Simulation summary

| crystal | symmetry | case | functional | remark | result |
|---|---|---|---|---|---|
| Bi-doped W(110) with 0.25 ML Bi substituted in the surface layer | - | - | RPBE | the added element's arrangement is assumed | work function 4.03 eV |
| wurtzite AlN containing 8.33 at.% lanthanum relative to total cations | - | film orientation (0001), +2% biaxial strain, single quasi-random Al<sub>44</sub>La<sub>4</sub>N<sub>48</sub> supercell, mono-domain | r2SCAN | not checked against measurements | second-order elastic constant C11 306 GPa; second-order elastic constant C12 108 GPa; second-order elastic constant C13 102 GPa; second-order elastic constant C33 293 GPa; second-order elastic constant C44 105 GPa |
| diffusion of the W vacancy in bulk tetragonal WSi2 | - | - | PBEsol | the same calculation in r2SCAN missed its lab check | activation barrier for migration 6.02 eV |
| Gd–Si co-doped polar o-phase HfO<sub>2</sub> (Pca2_1) with Gd on 6.25% and Si on 3.12% of cation sites, compensated by vacancies on 1.56% of O sites | - | stress-free, one SQS (Hf<sub>29</sub>Gd<sub>2</sub>SiO<sub>63</sub>), homogeneous switching, polar layers become spacers and spacers become polar | r2SCAN | the same calculation in r2SCAN+rVV10 missed its lab check; includes an atom's hop to another site; another path to the same state is lower; real films switch at far lower fields | intrinsic coercive field from the maximum slope of the switching path, forward 14.0 MV/cm; E<sub>c</sub>,int from the path's maximum slope, backward direction 9.8 MV/cm |
| oxidation of the Si–Ge bond in the SiGe cluster model SiH(GeH<sub>3</sub>)(SiH<sub>3</sub>)-GeH<sub>3</sub> by H<sub>2</sub>O<sub>2</sub> in aqueous solution | - | with 3 extra water molecules treated explicitly, 1 mol L⁻¹ etchant, oxidation via a multistep mechanism | LC-ωPBE-D3(BJ)/SMD//B3LYP-D4 | this method missed its lab check; in ωB97M-V/SMD it lies below a neighboring minimum, so is no barrier from that side | free energy of activation from the separated reactants to the first transition state at 25 °C (Si–O bond formation with 2 hydrogen transfers) 112.0 kJ mol⁻¹ |
| La–Al co-doped polar o-phase HfO<sub>2</sub> (Pca2_1) with La on 6.25% and Al on 6.25% of cation sites, compensated by vacancies on 3.12% of O sites | - | no applied stress, one quasirandom Hf<sub>28</sub>La<sub>2</sub>Al<sub>2</sub>O<sub>62</sub> supercell, lowest-energy route found for polarity inversion of 32 f.u., path unconstrained | r2SCAN | not checked against measurements; the polar phase is strongly distorted; the path passes a structure below both polar states | polarization switching barrier 9.9 meV per formula unit |
| gaseous SiHEt⁺ | - | doublet, cation of: ethylhydridosilicon | ωB97X-D3(BJ) | - | central atom–ligand distance d(Si–H) 1.486 Å; central atom–ligand distance d(Si–C) 1.815 Å; θ(C–Si–H) 118 degrees |
| short-circuited SrRuO<sub>3</sub>/BaTiO<sub>3</sub>/SrRuO<sub>3</sub> (001) capacitor with a tetragonal P4mm film and RuO<sub>2</sub>-terminated electrodes | - | 25 cation planes thick, ending in BaO, cubic perovskite SrRuO3 strained to fit the film, abrupt single-domain model, planes counted from the interface that the polarization points away from | r2SCAN+rVV10 | not checked against measurements | local cation–anion polar displacement normal to the interface at cation plane 7 0.09 Å; local cation–anion polar displacement normal to the interface at cation plane 8 0.11 Å; local cation–anion polar displacement normal to the interface at cation plane 9 0.09 Å; local cation–anion polar displacement normal to the interface at cation plane 10 0.11 Å; local cation–anion polar displacement normal to the interface at cation plane 11 0.09 Å; local cation–anion polar displacement normal to the interface at cation plane 12 0.11 Å |
| MgCp2 adsorbed on amorphous HfO2 with 6.7 OH per nm² | - | molecular adsorption, coverage 0.84 nm⁻² | HSE06-D3//r2SCAN+rVV10 | not checked against measurements; partly dissociated, with a bond stretched by over 18%; one small patch, and a learned potential made the glass | electronic adsorption energy ΔE<sub>ads</sub>, exothermic negative -1.85 eV |
| Ir(NH<sub>2</sub>) + F⁺ dissociation channel of isolated IrF(NH<sub>2</sub>)⁺ | - | - | ωB97M-V//ωB97X-D3(BJ) | not checked against measurements | 0 K dissociation energy 13.07 eV |
| amorphous Ga-Zn oxide (Ga:Zn = 1:2) | - | Zn atom (neighbours O at 1.86, 1.93 and 1.94 Å; nearest metal Ga at 2.84 Å; 2.45 Å from the defect) at an O vacancy (charge +1; the missing O was bonded to 4 Zn; nearest metals Zn at 1.8 Å, Zn at 2.4 Å, Zn at 2.5 Å, Zn at 2.5 Å and Ga at 3.2 Å) | LAK on r2SCAN geometries | a learned potential made the glass; this form is never the stable one in HSE06 | l = 0 component of the spin population in the atom's PAW augmentation sphere 0.004 electrons; p spin population ρ<sub>p</sub> inside the atom's PAW sphere 0.006 electrons; atomic d spin population ρ<sub>d</sub> within the PAW radius 0.006 electrons |
| diffusion of the O vacancy in bulk rock-salt MgO | - | q = +2 e | DD-PBE0 | not checked against measurements; no finite-size charge correction | activation barrier for migration 2.22 eV |
| amorphous InGaZnO4 (cooled at 3 K/ps) | - | Ga atom (bonded to 6 O at 1.88 to 2.26 Å), defect-free, quenched sample 8 | r2SCAN | such values missed their lab check; a learned potential made the glass | nuclear quadrupole coupling constant C_Q of ⁷¹Ga -11.8 MHz; quadrupolar asymmetry 0.66 |
| substitutional Br at the Si site 4.4 Å below the Co/Si-terminated CoSi(100) surface | - | - | BEEF-vdW on rescaled rev-vdW-DF2 geometries | the same calculation in rev-vdW-DF2 missed its lab check on pure metals; the clean slab may be magnetic | formation energy of substitutional Br on the Si site relative to HBr(g) − 1/2 H<sub>2</sub>(g) and Si(s) 5.45 eV |
| hydroxylated (-111) surface of monoclinic ZrO<sub>2</sub> with 4.5 bridging OH groups per nm² | - | surface Zr atom (bonded to 6 O, and to N of the adsorbate; 1.3 Å below the adsorbate-free surface's top heavy atom) beside intact adsorbed SiMe2(NMe2)2, at a coverage of 0.75/nm² | r2SCAN ΔSCF on r2SCAN+rVV10 geometries | its lab check passed, but had no case like this; a bond of the surface opens; less sure for a transition metal in a compound | ΔBE(Zr 3d5/2) vs. the substrate peak 0.20 eV; initial-state part of BE(Zr 3d5/2) − BE(substrate Zr 3d5/2) 0.22 eV; final-state relaxation term in BE(Zr 3d5/2) − BE(substrate Zr 3d5/2) -0.02 eV |
| Si | - | Sn<sub>Si</sub>-In<sub>Si</sub> pair, charge 0, spin 1/2, about C3v symmetry, nucleus: Si with 3 Si at 2.33 to 2.35 Å and 1 In at 2.51 Å, 4.14 Å from the atom with the most spin, mean of 3 alike | r2SCAN on HSE06 geometries | - | local spin population from Voronoi analysis 0.027 electrons |
| uncovered (0001) face of ruthenium | - | surface Ru atom (bonded to 9 Ru, and to C and Si of the adsorbate; 0.2 Å above the adsorbate-free surface's top heavy atom) beside reacted SiMe3(NHSiMe3) (split into C5H16NSi2 (on Ru) and CH3 (on Ru)), at a coverage of 0.99/nm² | r2SCAN ΔSCF on r2SCAN+rVV10 geometries | its lab check passed, but had no case like this; other products may be lower | binding energy E<sub>b</sub> of the ruthenium 3d5/2 level with respect to the Fermi energy after calibration to one experimental line 279.76 eV; ΔBE(Ru 3d5/2) vs. the substrate peak -0.23 eV; initial-state part of BE(Ru 3d5/2) − BE(substrate Ru 3d5/2) -0.27 eV; final-state relaxation term in BE(Ru 3d5/2) − BE(substrate Ru 3d5/2) 0.04 eV |
| ordered Sc<sub>0.125</sub>Al<sub>0.875</sub>N | Cm | Cr<sub>i</sub> center, ordered alloy | r2SCAN with HSE06 band edges | a lower state may be missing; not converged with the cell's size; less sure for a partly filled d or f shell; the host's gap may be too narrow | acceptor level (-1/0) above E<sub>v</sub> 4.73 eV; acceptor level (-1/0) below E<sub>c</sub> 0.61 eV |
| Al1 N1 | - | Sn<sub>Al</sub> center, minimum-energy configuration at every charge state | DD-r2SCAN | not checked against measurements | relaxation volume for q = +1, E<sub>F</sub> at the VBM 7.5 Å^3; relaxation volume of the defect with charge +1, electron chemical potential at the CBM 14.5 Å^3; linear strain dependence of the formation energy under in-plane biaxial tension on (001), defect charge +1, Fermi level pinned at the valence band edge -44 meV/%; first derivative of the defect formation energy with respect to tensile strain, [100] uniaxial stress, q = +1, Fermi level pinned at the top of the valence band -16 meV/% |
| Ti5Si3 | P63/mcm | dissolved Li, rich limits set by the pure elements or spontaneous vacancies, ignoring other compounds | RPBE on r2SCAN geometries | the same calculation in r2SCAN missed its lab check | Q (V_Ti mechanism, equilibrium, Ti-rich, from the most stable site) 5.08 eV; Q (V_Ti mechanism, equilibrium, Si-rich, from the most stable site) 3.79 eV |
| amorphous Si<sub>3</sub>N<sub>4</sub> surface with 4.3 NH<sub>2</sub> nm⁻² and 4.3 NH nm⁻² | - | reaction [CHO2]* + HfCl4 → Cl* + [CHO2]HfCl3 at a full inhibitor layer of HCOOH (bound by HCOOH + NH2* → CHO2* + NH3; 4.3 per nm²), less one molecule per cell,, in-plane cell area 1.16 nm² | rev-vdW-DF2//r2SCAN+rVV10 | not checked against measurements; its edge-sharing tetrahedra may be unusually reactive; one patch of a glass that a learned potential made; the slab has a lower form | energy of the adsorbed products relative to the separated reactants -0.63 eV; ΔE<sub>rxn</sub> (separated reactants → separated products) 0.29 eV |
| clean C54-TiSi<sub>2</sub>(001) surface | - | reaction MoO2Cl2 → MoO2Cl* + Cl* at a full inhibitor layer of aniline (bound by aniline → C6H6N* + H*; 4.5 per nm²), in-plane cell area 1.57 nm² | rev-vdW-DF2//r2SCAN+rVV10 | not checked against measurements; other bonds change too; the slab has a lower form | energy of the adsorbed products relative to the separated reactants -0.72 eV |
| rock-salt MgO with 2 Be for Mg in 16 formula units | - | one quasi-random cell, (001) film clamped to the lattice of VN, space group P1 | r2SCAN+rVV10 | not checked against measurements | effective coordination number (ECN) of magnesium 5.9; largest deviation of Mg from its ideal lattice site 0.11 Å; largest deviation of O from its ideal lattice site 0.18 Å |
| amorphous In-Zn oxide (In:Zn = 1:3) | - | Zn atom (with a share of the trapped electrons; neighbours O at 2.01, 2.05 and 2.05 Å; nearest metal Zn at 2.45 Å; 4.82 Å from the defect) at interstitial H (charge -1; as a hydroxyl; nearest metals Zn at 2.3 Å, Zn at 2.5 Å, Zn at 2.6 Å, In at 2.7 Å and Zn at 3.0 Å) | r2SCAN ΔSCF | not checked against measurements; a learned potential made the glass; it may ionize in a larger cell; metals trap two of the electrons, and in HSE06 such forms are almost never as stable as charge +1; without the cell's charged background, about 0.2 eV higher per unit of positive charge | Zn 2p core-level shift (CLS) from the mean Zn binding energy in the pristine film -0.48 eV |
| SiHN(CH<sub>3</sub>)<sub>2</sub> on the mixed cobalt/silicon-terminated CoSi<sub>2</sub> (110) surface | - | - | rev-vdW-DF2 | this method missed its lab check | ΔE<sub>f</sub> [CH<sub>4</sub>(g)/NH<sub>3</sub>(g)/SiH<sub>4</sub>(g)/H<sub>2</sub>(g) reference] 0.47 eV |
| a-SiO<sub>2</sub> terminated by OH at an areal density of 4.1 nm⁻² | - | band of the bend of OH bonded to Si (mixed with the Si-O stretch of OH bonded to Si; motion of the slab's own bonds; the 2nd highest in wavenumber of 4 such; one mode per cell) at the reacting site before the step O-H* + SiMe3(NMe2) → O-SiMe2(NMe2)* + CH4, 1.5 nm² per periodic cell | r2SCAN+rVV10 | such values missed their lab check in r2SCAN+rVV10; one small patch, and a learned potential made the glass | harmonic frequency ω 1063 cm^-1 |
| clean Mo(110) single-crystal surface | - | ordered monolayer of the phosphonic acid C2H7O3P (R-PO(OH)2 → RPO3H* + ½ H2, R = ethyl), Γ = 4.09 molecules nm⁻², 2/cell | rev-vdW-DF2 | - | mean count of surface attachment bonds 3 per molecule; mean bond length between adsorbate O and surface Mo 2.27 Å |
| amorphous SiBCN containing 8 atomic percent hydrogen (modeled as Si<sub>28</sub>B<sub>24</sub>N<sub>54</sub>C<sub>8</sub>H<sub>10</sub>) | - | reaction Si-N + HF → Si-F + H-N of one molecule with one Si-N bond, minimum from a search over such bonds | r2SCAN+rVV10 | barely checked against measurements; the glass is a bond-switching model; this glass's gap and easiest reactions may be those of defects; probably about 0.2 eV too low, to judge by coupled cluster on molecules; the molecule may have easier ways to react; the attacked bond doesn't fully break | energy of the activated complex relative to the free gas and the bare glass -0.74 eV |
| adsorbed Al(CH<sub>3</sub>) on the Al/Co-terminated (110) surface of CoAl | - | slab cell with a surface area of 0.91 nm² | r2SCAN+rVV10//rev-vdW-DF2 | not checked against measurements; a forced packing, past saturation; the slab's lower magnetic state isn't used | mean reaction energy per adsorbate for forming the adlayer from Al(s), CH<sub>4</sub>(g) and H<sub>2</sub>(g), at 9.9 nm⁻² -0.52 eV |
| O on S's site in free-standing monolayer MoS2 (2H) under 4% biaxial tension | - | - | rev-vdW-DF2 | not checked against measurements | neutral formation energy from O<sub>2</sub> gas and α-S -0.89 eV |
| benzene adsorbed on bare α-Al2O3(0001) | - | molecular adsorption, coverage 0.73 nm⁻² | HSE06-D3//r2SCAN+rVV10 | - | electronic adsorption energy ΔE<sub>ads</sub>, exothermic negative -1.15 eV |
| wurtzite GaN | P63mc | Rh on Ga's site, net spin 0 μB at charge +2 and 1 μB at charge +1 | DD-r2SCAN | such values missed their lab check | spectral width of the emission at T = 0 K (e⁻ capture, initial q = +2) 0.43 eV |